Compound	Space group	System	Method	Remark	Result
unsupported (-101) nanosheet comprising 8 cationic layers of m-Hf0.5Zr0.5O2 (P21/c)	-	layered Hf/Zr ordering, 3 adsorbed HCl per face, 35 Å² surface cell	PBEsol on r2SCAN+rVV10 geometries	not checked against measurements	specific surface energy (mean of both faces, relative to the crystal and free HCl at 0 K) -0.32 J/m²; energy above the monoclinic bulk (space group P21/c), with HCl referenced to the free molecule at 0 K -86.1 meV per cation; E_ads per HCl on the clean slab (negative if exothermic) -1.252 eV
elementary step *BH → *B + *H on Ru(0001)	-	-	rev-vdW-DF2	-	B-H bond length in the transition state (breaking bond) 1.97 Å; abs(ν_imag) at the TS, rigid slab 483 cm⁻¹; net charge on the adsorbate at the saddle point (Bader partitioning) -0.04 e; zero-point energy correction to the forward activation energy -0.06 eV
the gas-phase dissociative ionization e⁻ + SiOCl2 → SiCl2⁺ + O + 2 e⁻	-	-	PBE0-D3(BJ)//ωB97X-D3(BJ)	not checked against measurements	thermodynamic threshold (T = 0 K) 14.79 eV
amorphous In-Ga-Zn oxide (In:Ga:Zn = 2:1:1)	-	In atom (bonded to 5 O at 2.06 to 2.17 Å), defect-free, quenched sample 1	HSE06 on r2SCAN geometries	such values missed their lab check, which had only other elements; a learned potential made the glass	¹¹⁵In nuclear quadrupole coupling constant (C_Q) -176 MHz
dissociation of adsorbed CH2C(O)O into adsorbed CH2CO and O on Pt(111)	-	-	rev-vdW-DF2	-	C-O bond length in the transition state (breaking bond) 1.82 Å; abs(ν_imag) at the TS, rigid slab 332 cm⁻¹; net charge on the adsorbate at the saddle point (Bader partitioning) -0.55 e; zero-point energy correction to the forward activation energy -0.07 eV
amorphous multicomponent oxide with In, Ga and Zn cations in a mole ratio of 1:4:1	-	H atom (neighbours Ga at 1.70 Å (which has 4 O), Zn at 1.81 Å (3 O); nearest O at 2.53 and 2.58 Å) at an O vacancy holding one H (charge 0; as H on metal; the missing O was bonded to 2 Ga and 1 Zn; nearest metals Ga at 1.8 Å, Ga at 2.0 Å, Zn at 2.1 Å, Ga at 2.9 Å and Ga at 3.6 Å)	LAK on r2SCAN geometries	not checked against measurements; a learned potential made the glass; it may ionize in a larger cell; this form is never the stable one in HSE06	A_iso(¹H) 113 MHz; smallest-magnitude eigenvalue of the ¹H hyperfine matrix 109 MHz; A_mid(¹H) (hyperfine principal value of intermediate magnitude) 111 MHz; principal hyperfine parameter Aii of ¹H (largest in magnitude) 119 MHz
AlMe2Cl adsorbed on α-cristobalite SiO2(101) with 4.9 F per nm²	-	coverage 0.61 per nm², intact	ωB97M-V//r2SCAN+rVV10	not checked against measurements; counts from the monomer, though the vapour can be largely dimers	adsorbate binding energy Eb (more negative = stronger binding) -0.64 eV
Ir(111) with one fcc-bound O atom per four top-layer Ir atoms (2×2 periodicity)	-	C atom (bonded to H and 2 C; one of 3 alike) of intact adsorbed pyridine, surface coverage 0.98 nm⁻²	RPBE ΔSCF on r2SCAN+rVV10 geometries	its lab check passed, but had no case like this; at best metastable, as a reacted form is lower	C 1s binding energy (referenced to the Fermi level, calibrated to one measured line) 284.63 eV
gas-phase dissociation Si(CH2Ph)(OMe)3 → Si(OMe)3 + CH2Ph	-	-	PBE0-D3(BJ)//ωB97X-D3(BJ)	not checked against measurements	BDE at 0 K 3.46 eV
clean TiN(100)	-	MoO2Br2 adsorbed on a full inhibitor layer of acetylacetone (enol) (bound by Hacac → C5H7O2* + ½ H2; 3.4 per nm²), less one molecule per cell,, 1.78 nm² of surface per supercell	transition-state theory on r2SCAN+rVV10	not checked against measurements; the adsorbed precursor is ionized, so this holds only at about one per cell; with estimated vibrations	Arrhenius E_des for intact molecular desorption at 400 °C 1.03 eV; log10 of the pre-exponential for desorption of the adsorbed molecule without reaction, in s⁻¹, at 400 °C 17.0; log10[k_des,mol (s⁻¹)] at 250 °C 7.0; log10[k_des,mol (s⁻¹)] at 400 °C 9.3; log10[k_des,mol (s⁻¹)] at 550 °C 10.6
molybdenum	No. 229	[010] step on the (100) surface, obtained from the unreconstructed stepped (701) surface with single-layer steps and 10.9 Å terraces	PBEsol	rough, as it depends on the slab's thickness; such dipoles came out smaller than the few measured ones	dipole moment per step-edge period μ_step (positive for a work function decrease) 0.021 D
bixbyite indium(III) oxide	-	point defect Ca_i, at the global minimum of its migration energy profile	PBEsol	not checked against measurements	lowest diagonal component of the elastic dipole tensor in its principal axes, for charge state +2 and a Fermi level at the valence band edge (positive if it swells the crystal) 15.9 eV; intermediate principal value of the elastic dipole tensor (positive = expansive) for charge state +2, Fermi level at the VBM 15.9 eV; highest principal component of the elastic dipole tensor, P_max (charge state +2, Fermi level at the valence band maximum, positive for expansion of the host) 16.8 eV
the gas-phase reaction NCCHO → HCO + CN	-	-	optB88-vdW//PBE0-D3(BJ)	not checked against measurements	enthalpy change for the reaction at 298 K 423.7 kJ/mol
Rh in place of one Mo atom 1.1 Å below the Si-terminated tetragonal MoSi2(112) surface	-	-	r2SCAN+rVV10 on rescaled rev-vdW-DF2 geometries	the same calculation in rev-vdW-DF2 missed its lab check on pure metals	formation energy of substitutional Rh on the Mo site (referenced to the elemental solids) -0.14 eV; energy change on moving the impurity to this site from an equivalent site 5.0 Å below the surface -0.75 eV
aqueous half-reaction [AsO(OH)3] + 2 e⁻ ⇌ [AsO2(OH)]²⁻ + H2O	-	-	r2SCAN-D4/SMD//B3LYP-D4 with 12 explicit outer waters	the method's mean absolute error on like measurements is 0.30 V	standard electrode potential relative to the standard hydrogen electrode (SHE) -0.18 V
the gas-phase reaction TiCl3(NEtMe) → TiCl3(NHMe) + C2H4	-	-	transition-state theory on ωB97M-V//PBE0-D3(BJ)	not checked against measurements	decadic logarithm of k∞ in s⁻¹ at a temperature of 200 °C -19.6; decadic logarithm of k∞ in s⁻¹ at a temperature of 300 °C -13.7; decadic logarithm of k∞ in s⁻¹ at a temperature of 400 °C -9.6
hydroxylated monoclinic ZrO2(-111) with 4.5 bridging OH/nm²	-	reaction (O)2Zr(C5H5)(NMe2)* + H2O → (O)2Zr(C5H5)(OH)* + HNMe2 (co-reactant's ligand exchange; following O-H* + ZrCp(NMe2)3 → O-Zr(C5H5)(NMe2)2* + HNMe2 and then O-H* + O-Zr(C5H5)(NMe2)2* → (O)2Zr(C5H5)(NMe2)* + HNMe2; the grafted Zr is bonded to three O of the surface), slab model with a 1.33 nm² lateral cell	ωB97M-V//r2SCAN+rVV10	not checked against measurements	energy of adsorption before reaction, with negative values for bound states -1.12 eV; energy of reaction between isolated reactants and isolated products -0.30 eV; best-site reaction energy including product desorption, from separated reactants to separated products (best of the sites found) -0.59 eV; energy of reaction from isolated reactants to adsorbed products, before any product desorbs -1.71 eV; energy cost of desorbing the gaseous product from the surface 1.41 eV
SiO2 on the (001) surface of Si0.5Ge0.5 constrained in plane to the silicon lattice	-	Si dangling bond (backed by two Si and one Ge) (charge 0; spin moment 1 μB; 0.8 Å into the Si0.5Ge0.5 from the interface; nearest its centre are Si at 0.0 Å, Si at 2.4 Å and Ge at 2.4 Å) in a stack	PBEsol on HSE06 geometries	atoms' shifts narrowly missed their lab check; one small model of the interface; the alloy is an ordered stand-in	defect-induced initial-state ΔEB(Si 2p) for one atom at a distance of 4.0 Å from the defect center -0.02 eV; defect-induced initial-state ΔEB(O 1s) for one atom at a distance of 4.1 Å from the defect center -0.03 eV; mean initial-state Si 2p core-electron binding energy shift (ΔCEBE) induced by the defect on 2 atoms lying 4.1 Å from its centre -0.01 eV; defect-induced initial-state ΔEB(Si 2p) for one atom at a distance of 4.2 Å from the defect center -0.02 eV
pristine Cu(111)	-	tetrakis(dimethylamido)hafnium adsorbed on a full inhibitor layer of 3-hexyne (bound by hexyne → C6H9* + ½ H2; 2.7 per nm²), 1.48 nm² of surface per supercell	rev-vdW-DF2//r2SCAN+rVV10	not checked against measurements	molecular E_ads, negative for exothermic adsorption -0.56 eV
gaseous Fe(CO)4	-	name: tetracarbonyliron	r2SCAN-D4//ωB97X-D3(BJ)	a ground state's spin is unsure	electronic energy of the singlet state with respect to the triplet state 0.29 eV
4H-silicon carbide	-	La_i diffusion, path: the lowest for long-range travel within one plane, charge +3	PBEsol	not checked against measurements	lowest principal component of the activation elastic dipole tensor, transition state minus the orientation average of the ground state (positive if the crystal expands) -17.0 eV; intermediate principal value of the saddle-point elastic dipole tensor relative to the orientation-averaged ground state (positive = expansive) -5.9 eV; maximum eigenvalue of the elastic dipole difference P_saddle − ⟨Pgs⟩, with ⟨ ⟩ the average over orientations (positive = expansive) 14.3 eV
gas-phase dissociative ionization e⁻ + SnMe3(NEt2) → SnMe3⁺ + NEt2 + 2 e⁻	-	-	ωB97M-V//ωB97X-D3(BJ)	not checked against measurements	thermodynamic threshold (T = 0 K) 9.00 eV
gaseous SiF3(OtBu)⁺	-	doublet, cation of: (tert-butoxy)trifluorosilane	ωB97X-D3(BJ)	-	largest F–Si–O bond angle 108 °
IGZO	No. 10	Sn_In–V_Zn complex, cation-ordered phase, lowest-total-energy configuration at each defect charge	r2SCAN	not checked against measurements	relaxation volume in charge state -1 with the Fermi level at the valence band maximum -3.8 Å³; relaxation volume ΔV_rel of the -1 charge state, Fermi energy at the conduction band edge -7.0 Å³; linear strain dependence of the formation energy under in-plane biaxial tension on (001), defect charge -1, Fermi level pinned at the valence band edge -33 meV/%; ∂E_form/∂ε for [100] uniaxial loading with free lateral relaxation, tensile strain positive, charge -1, Fermi energy at the VBM -8 meV/%
gas-phase dissociation AlCl(OSiMe3)⁺ (rearranged) → AlCl⁺ + OSiMe3	-	-	ωB97M-V//ωB97X-D3(BJ)	not checked against measurements	fragmentation energy at 0 K 6.14 eV
bare Ag(111)	-	etch step NF3(g) → F (on 3 Ag) + NF2 (near the surface, with no covalent bond to it) (NF3 breaking its N-F bond), 1.15 nm² cell	r2SCAN+rVV10	the path was followed in a higher electronic state	ΔE_ZPE for the reaction, from isolated reactants to product -0.05 eV
the reaction Si3H8* + Cl* → SiH3SiH2SiH2* + HCl* on Ni/Si-terminated NiSi(010) (axes b < a < c)	-	-	harmonic transition-state theory on r2SCAN+rVV10//rev-vdW-DF2	the same calculation in rev-vdW-DF2 missed its lab check on barriers; an adsorbate has partly split	log10 of the forward rate constant in s⁻¹ at 200 °C, per site at unit coverages -0.7; log10 of the forward rate constant in s⁻¹ at 300 °C, per site at unit coverages 1.5; log10 of the forward rate constant in s⁻¹ at 400 °C, per site at unit coverages 3.1
an As dangling bond (backed by one Al, one Ga and one In) near the interface of Al2O3 on As-terminated In0.5Ga0.5As(001)	-	0.8 Å into the In0.5Ga0.5As from interface 2, the lower As-terminated (001) face of In0.5Ga0.5As against Al2O3	TASK	one site in one model; the defect moves or rebonds away from this site; the same calculation in HSE06 failed its lab check on Si and SiC	Et − Ev (+1/-1), In0.5Ga0.5As 0.10 eV
the gas-phase dissociative electron attachment e⁻ + HNSi → NH + Si⁻	-	parent molecule: iminosilylene	PBE0-D3(BJ)//ωB97X-D3(BJ)	not checked against measurements	thermodynamic threshold (T = 0 K) 4.81 eV
[Al(N(CH3)2)2I] adsorbed on a γ-TiAl(110) slab terminated by Al atoms	-	-	detailed balance with unit sticking on RPBE//rev-vdW-DF2	the same calculation in rev-vdW-DF2 missed its lab check on binding energies	log10 of the thermal desorption rate constant k_des in s⁻¹ at 200 °C 6.1; log10 of the thermal desorption rate constant k_des in s⁻¹ at 300 °C 8.5; log10 of the thermal desorption rate constant k_des in s⁻¹ at 400 °C 10.2
Ta(110) under 3% of biaxial compression	-	-	r2SCAN+rVV10	-	E_vac − EF 5.13 eV
gaseous Rh(Me-amd)2⁺	-	singlet, cation of: bis(N,N'-dimethylacetamidinato)rhodium	B2GP-PLYP-D3(BJ)//ωB97X-D3(BJ)	a ground state's spin is unsure	ΔE_elec(triplet − singlet) 0.23 eV